Simulation summary

La on Hg's site in HgRh2Se4 [Fd-3m] was studied in HSE06 (remark: further charges may be stable), where its (0/+) defect level above the top of the valence band equals 0.94 eV and its (0/+) defect level below the bottom of the conduction band equals 0.01 eV.
Zr as a dilute alloying solute in Ti$_{5}$Si [#155] was studied in r²SCAN (remark: it replaces Ti), where its solution energy E$_{sol}$ at solute saturation equals 0.53 eV and its volume change equals 6.2 Å³ per solute atom.
the (010) Cu$_{2}$HgSiTe$_{3}$Se surface [#8] (terminated by CuTe over HgSiTeSe) was studied in r2SCAN+rVV10, where its calculated surface electronic gap equals 0.14 eV.
the (001) ordered BaZr$_{0.75}$Ti$_{0.25}$O$_{3}$ surface [#123] (terminated by BaO over TiO$_{2}$ and, on the other side, terminated by ZrO$_{2}$ over BaO, ZrO$_{2}$, BaO and ZrO$_{2}$) was studied in r²SCAN, where its surface energy γ̄ (mean of top and bottom surfaces) equals 1.06 J/m², its energy of occupied surface states above the valence band maximum equals 0.70 eV, its energy separation of unfilled surface states below the conduction-band bottom equals 0.19 eV and its average of the principal surface stresses (mean of both faces, tension positive) equals 1.6 N/m.